Calculated properties

Within r2SCAN+U, BaFe4InO7 [P21] is found to have an absolute value of the nuclear quadrupole coupling constant of indium of 51.8 MHz and a highest NQR transition frequency for In of 8.56 MHz.

Cu3S2Cl2 [P2/m] was studied in r²SCAN, where its absolute value of the nuclear quadrupole coupling constant of chlorine equals 14.3 MHz and its highest NQR transition frequency for Cl equals 7.23 MHz.

KHgMnBr6 (potassium mercury manganese bromide) [P-31c] was studied in r2SCAN+U+rVV10, where its absolute value of the nuclear quadrupole coupling constant of manganese equals 3.62 MHz, its highest NQR transition frequency for Mn equals 1.09 MHz, its bromine electric field gradient (Vzz) equals -24.5 ×10²¹ V/m², its asymmetry parameter of the electric field gradient at Br equals 0.99, its absolute value of the nuclear quadrupole coupling constant of bromine equals 183 MHz and its highest NQR transition frequency for Br equals 106 MHz.

V2ZnAl [P4/mmm] was studied in r²SCAN, where its absolute value of the nuclear quadrupole coupling constant of zinc equals 17.6 MHz, its highest NQR transition frequency for Zn equals 5.27 MHz, its aluminum electric field gradient (Vzz) equals -2.45 ×10²¹ V/m², its asymmetry parameter of the electric field gradient at Al equals 0.00, its absolute value of the nuclear quadrupole coupling constant of aluminum equals 8.70 MHz and its highest NQR transition frequency for Al equals 2.61 MHz.

NaLaMgH6 [P3] was studied in r²SCAN, where its absolute value of the nuclear quadrupole coupling constant of lanthanum equals 48.6 MHz, its highest NQR transition frequency for La equals 10.4 MHz, its magnesium electric field gradient (Vzz) equals 1.31 ×10²¹ V/m², its asymmetry parameter of the electric field gradient at Mg equals 0.00, its absolute value of the nuclear quadrupole coupling constant of magnesium equals 6.31 MHz and its highest NQR transition frequency for Mg equals 1.89 MHz.

intermetallic La2NiIrGa [P4/nmm] was studied in r²SCAN, where its absolute value of the nuclear quadrupole coupling constant of gallium equals 15.1 MHz and its highest NQR transition frequency for Ga equals 7.55 MHz.

intermetallic MgZrCoRh [P4mm] was studied in r²SCAN, where its absolute value of the nuclear quadrupole coupling constant of zirconium equals 9.84 MHz, its highest NQR transition frequency for Zr equals 2.95 MHz, its cobalt electric field gradient (Vzz) equals -1.55 ×10²¹ V/m², its asymmetry parameter of the electric field gradient at Co equals 0.00, its absolute value of the nuclear quadrupole coupling constant of cobalt equals 15.8 MHz and its highest NQR transition frequency for Co equals 3.38 MHz.

LiNiPdO4 (lithium nickel palladium oxide) [Imma] was studied in r2SCAN+U, where its absolute value of the nuclear quadrupole coupling constant of nickel equals 24.2 MHz and its highest NQR transition frequency for Ni equals 12.2 MHz.

Zr2Co2Pd [P4/mbm] was studied in r²SCAN, where its absolute value of the nuclear quadrupole coupling constant of cobalt equals 43.0 MHz, its highest NQR transition frequency for Co equals 9.10 MHz, its palladium electric field gradient (Vzz) equals 9.53 ×10²¹ V/m², its asymmetry parameter of the electric field gradient at Pd equals 0.00, its absolute value of the nuclear quadrupole coupling constant of palladium equals 152 MHz and its highest NQR transition frequency for Pd equals 45.6 MHz.

Within r2SCAN+U, RbK2CeBr6 [P21/c] is found to have an absolute value of the nuclear quadrupole coupling constant of potassium of 1.61 MHz and a highest NQR transition frequency for K of 0.859 MHz.

MoCr2Si6 (molybdenum chromium silicide) [C222] was studied in r²SCAN, where its absolute value of the nuclear quadrupole coupling constant of chromium equals 3.72 MHz and its highest NQR transition frequency for Cr equals 2.12 MHz.

Within r2SCAN+rVV10, KHg(CN)2Cl·H2O [Pnma] is found to have an absolute value of the nuclear quadrupole coupling constant of oxygen of 9.19 MHz, a highest NQR transition frequency for O of 2.51 MHz, a chlorine electric field gradient (Vzz) of -3.45 ×10²¹ V/m², an asymmetry parameter of the electric field gradient at Cl of 0.59, an absolute value of the nuclear quadrupole coupling constant of chlorine of 6.81 MHz and a highest NQR transition frequency for Cl of 3.60 MHz.

Within r²SCAN, BaPdAgGe2 (barium palladium silver germanide) [I-4m2] is found to have an absolute value of the nuclear quadrupole coupling constant of germanium of 28.8 MHz and a highest NQR transition frequency for Ge of 4.77 MHz.

Ca2InSn5 [Pbam] was studied in r²SCAN, where its absolute value of the nuclear quadrupole coupling constant of indium equals 85.1 MHz and its highest NQR transition frequency for In equals 14.2 MHz.

RbCuMoCl6 (rubidium copper molybdenum chloride) [C2] was studied in r2SCAN+U+rVV10, where its absolute value of the nuclear quadrupole coupling constant of copper equals 88.9 MHz, its highest NQR transition frequency for Cu equals 44.5 MHz, its molybdenum electric field gradient (Vzz) equals 2.49 ×10²¹ V/m², its asymmetry parameter of the electric field gradient at Mo equals 0.00, its absolute value of the nuclear quadrupole coupling constant of molybdenum equals 1.33 MHz and its highest NQR transition frequency for Mo equals 0.398 MHz.

ZrNiSi2 (zirconium nickel silicide) [Cmcm] was studied in r²SCAN, where its absolute value of the nuclear quadrupole coupling constant of nickel equals 3.37 MHz and its highest NQR transition frequency for Ni equals 1.88 MHz.

CsLiMoBr6 (cesium lithium molybdenum bromide) [C2] was studied in r2SCAN+U+rVV10, where its absolute value of the nuclear quadrupole coupling constant of lithium equals 0.025 MHz, its highest NQR transition frequency for Li equals 0.013 MHz, its molybdenum electric field gradient (Vzz) equals -13.5 ×10²¹ V/m², its asymmetry parameter of the electric field gradient at Mo equals 0.09, its absolute value of the nuclear quadrupole coupling constant of molybdenum equals 7.17 MHz and its highest NQR transition frequency for Mo equals 2.15 MHz.

Cs2IrI2Cl4 [I4/mmm] was studied in r2SCAN+rVV10, where its absolute value of the nuclear quadrupole coupling constant of iodine equals 991 MHz, its highest NQR transition frequency for I equals 297 MHz, its chlorine electric field gradient (Vzz) equals 20.5 ×10²¹ V/m², its asymmetry parameter of the electric field gradient at Cl equals 0.05, its absolute value of the nuclear quadrupole coupling constant of chlorine equals 40.5 MHz and its highest NQR transition frequency for Cl equals 20.2 MHz.

Within r²SCAN, Sr2PaVS6 (strontium protactinium vanadium sulfide) [P2_1/c] is found to have an absolute value of the nuclear quadrupole coupling constant of vanadium of 8.11 MHz and a highest NQR transition frequency for V of 1.73 MHz.

Within r²SCAN, CsRbPbF6 (cesium rubidium lead fluoride) [P312] is found to have an absolute value of the nuclear quadrupole coupling constant of rubidium of 17.6 MHz, a highest NQR transition frequency for Rb of 8.81 MHz, a lead electric field gradient (Vzz) of 5.87 ×10²¹ V/m², an asymmetry parameter of the electric field gradient at Pb of 0.00, a fluorine electric field gradient (Vzz) of 13.3 ×10²¹ V/m² and an asymmetry parameter of the electric field gradient at F of 0.05.

ordered Mg0.25Zn0.75 [P6_3/mmc] was studied in r²SCAN, where its absolute value of the nuclear quadrupole coupling constant of zinc equals 4.85 MHz and its highest NQR transition frequency for Zn equals 1.38 MHz.

SrYInCl6 (strontium yttrium indium chloride) [P-31c] was studied in r2SCAN+rVV10, where its absolute value of the nuclear quadrupole coupling constant of chlorine equals 7.06 MHz and its highest NQR transition frequency for Cl equals 3.94 MHz.

CaMnTi8(PO4)12 [R-3] was studied in r2SCAN+U, where its absolute value of the nuclear quadrupole coupling constant of manganese equals 38.0 MHz and its highest NQR transition frequency for Mn equals 11.4 MHz.

CaScZn10 [Pmmm] was studied in r²SCAN, where its absolute value of the nuclear quadrupole coupling constant of scandium equals 8.02 MHz and its highest NQR transition frequency for Sc equals 1.68 MHz.